When the (4,2) single Shockley-type stacking fault on (0001) in hexagonal SiC (silicon carbide) (space group P6$_3$mc, hexagonal) (6H stacking, Zhdanov indices ordered towards the Si face, biaxial ε$_∥$ = +2%, positive for tension) is calculated with LDA on r2SCAN geometries (remark: not checked against measurements), the planar fault energy is 2.7 mJ/m². We ran HSE06 on r2SCAN geometries on an H atom (of a hydroxyl; nearest O at 0.970 and 2.98 Å; its O has In at 2.20 Å (which has 6 O), In at 2.24 Å (6 O)) at interstitial H (charge -1; as a hydroxyl; nearest metals In at 2.6 Å, In at 2.6 Å, In at 3.2 Å, Ga at 3.3 Å and Zn at 3.7 Å) in amorphous indium gallium zinc oxide with an atomic ratio of In:Ga:Zn = 3:1:1 (remark: such values missed their lab check, which had only other elements; a learned potential made the glass; metals trap two of the electrons, and in HSE06 such forms are almost never as stable as charge +1) and found that its NQCC C_Q for ²H is 0.297 MHz and its EFG tensor asymmetry is 0.07. We ran ωB97M(2)//PBE0-D3(BJ) on the gas-phase reaction Zr(SiH3)Cl3 → ZrCl3 + SiH3 (remark: not checked against measurements) and found that its bond-breaking enthalpy at 298 K is 227.1 kJ/mol. When I* on Al/Ni-terminated NiAl(110) is calculated with rev-vdW-DF2 (remark: this method missed its lab check), the adsorption energy E$_{ads}$ (negative = bound) is -2.74 eV and the E$_f$ (vs. HI(g), H$_2$(g)) is -1.61 eV. When dissociative electron attachment to gas-phase AlF(OH)$_2$ yielding Al(OH)$_2$⁻ + F is calculated with ωB97M-V//ωB97X-D3(BJ) (remark: not checked against measurements), the thermodynamic threshold (T = 0 K) is 5.28 eV. We ran LAK on r2SCAN geometries on an O atom (bonded to 2 In and 1 Ga; to 3 In and 1 Ga without the defect; 2.68 Å from the defect) at interstitial H (charge -1; as H on metal; nearest metals In at 1.8 Å, In at 1.9 Å, Ga at 3.1 Å, Ga at 3.2 Å and Zn at 3.4 Å) in glassy InGaZnO$_4$ (remark: such values missed their lab check; a learned potential made the glass; usually not the lowest form at this charge; includes a lasting rearrangement of the glass) and found that its C_Q (e²qQ/h) of ¹⁷O is 4.79 MHz. We ran RPA@PBEsol//r2SCAN+rVV10 on NH$_3$/Ge(100)-p(2×2), clean surface with buckled dimers (adsorbed as the whole molecule, 0.78 per square nanometre) (remark: this method missed its lab check) and found that its adsorption energy (negative if bound) is -1.05 eV. We ran r2SCAN+rVV10 on polar orthorhombic (Pca21) ZrO$_2$ with Y on 6.25% of the cation sites and Ta on 6.25% of the cation sites (coherent with the (001) plane of the polar phase at +2% biaxial strain, in its own most stable orientation, one SQS supercell (Zr$_{28}$Y$_2$Ta$_2$O$_{64}$)) and found that its effective coordination number of yttrium is 6.7, its mean bond distance of Y to its bonded neighbours is 2.276 Å, its effective coordination number of zirconium is 6.6, its mean bond distance of Zr to its bonded neighbours is 2.153 Å, its effective coordination number of tantalum is 6.2 and its mean bond distance of Ta to its bonded neighbours is 2.040 Å. We ran PBE0-D3(BJ)//ωB97X-D3(BJ) on the gas-phase dissociation SiHF3 → SiHF2 + F (remark: not checked against measurements) and found that its bond dissociation energy (BDE) at 0 K is 6.72 eV. We ran r2SCAN+rVV10 on the reaction Al* + 3 F* + 2 NMe3(g) → Al vacancy + AlF3(NMe3)2(g) at a top Al atom (originally bonded to 5 F) on α-AlF3(01-12) at its fivefold site (1.92 nm² cell) (remark: not checked against measurements) and found that its energy of the overall reaction per atom removed is 2.48 eV. When adsorbed layer of O atoms on Si-terminated TaSi$_2$(10-12) (1.53 nm² surface supercell) is calculated with optB88-vdW//rev-vdW-DF2 (remark: not checked against measurements; the surface itself rearranges; lies above a mixture of thinner and denser layers in rev-vdW-DF2), the mean formation energy per adsorbate at 5.9 per nm², against O$_2$(g) is -3.89 eV, the mean formation energy per adsorbate at 7.9 per nm², against O$_2$(g) is -3.86 eV, the mean formation energy per adsorbate at 9.8 per nm², against O$_2$(g) is -3.88 eV, the mean formation energy per adsorbate at 11.8 per nm², against O$_2$(g) is -3.84 eV and the mean formation energy per adsorbate at 18.3 per nm², against O$_2$(g) is -3.80 eV. When an adlayer of acac on Mo(111) (1.2 nm² cell, acac: acetylacetonate) is calculated with rev-vdW-DF2 (remark: not checked against measurements), the ΔE$_f$ per adsorbate at θ = 0.8 nm⁻² (ref. CH$_4$(g), H$_2$O(g), H$_2$(g)) is 2.35 eV, the ΔE$_f$ per adsorbate at θ = 1.7 nm⁻² (ref. CH$_4$(g), H$_2$O(g), H$_2$(g)) is 2.35 eV, the ΔE$_f$ per adsorbate at θ = 2.5 nm⁻² (ref. CH$_4$(g), H$_2$O(g), H$_2$(g)) is 2.58 eV, the ΔE$_f$ per adsorbate at θ = 3.3 nm⁻² (ref. CH$_4$(g), H$_2$O(g), H$_2$(g)) is 2.91 eV and the ΔE$_f$ per adsorbate at θ = 4.2 nm⁻² (ref. CH$_4$(g), H$_2$O(g), H$_2$(g)) is 3.49 eV. We ran ωB97M(2) with measured sublimation enthalpies and rev-vdW-DF2's formation energy of the solid on the reaction 3 Al(CH3CH(CH2)CH3)3(g) + Ti(C6H6)2(g) → Al3Ti(s) + 2 C6H6(g) + 9 CH3C(CH2)CH3(g) + 9/2 H2(g) (remark: the same calculation in ωB97M-V missed its lab check) and found that its reaction enthalpy at 298 K is 4.55 eV. We ran r²SCAN on S$_{\mathrm{Si}}$ in zinc-blende SiGe (ordered alloy, total magnetic moment 1 μB for q = +1 and 0 μB for q = 0) and found that its ΔQ (+1/0) is 0.51 amu^½ Å and its ΔR$_{max}$ between charge states +1 and 0 is 0.01 Å. When an extra F atom at the dangling bond of a C atom bound to three Si atoms near the interface of SiO$_2$ on the (0001) and (000-1) faces of 4H-SiC (C-face (000-1) 4H-SiC under study at interface 2 with SiO$_2$, defect depth 0.9 Å in the 4H-SiC) is calculated with HISS (remark: one site in one model; the site was built around H, so may be tight; a lower structure may be missing; not checked against measurements), the ΔE$_{rxn}$ of passivation by atom exchange with molecular F$_2$ (< 0 if exothermic, mid-gap Fermi level in 4H-SiC) is -3.14 eV and the passivation reaction energy (negative if exothermic) from HF, releasing 1/2 H2 (Fermi level at mid-gap of 4H-SiC) is -0.10 eV. We ran r²SCAN on the asymmetric 93° grain boundary (-1 -1 0)/(4 0 1) in C49 ZrSi2 and found that its largest Voronoi-vertex distance to the nearest nucleus is 2.26 Å.